Crystal	Symmetry	Theory	Energy relative to the composition-weighted average of AgSnSb and AuSnSb in their F-43m forms [meV/atom]
AgAuSn2Sb2	P-4m2	optB88-vdW	1.256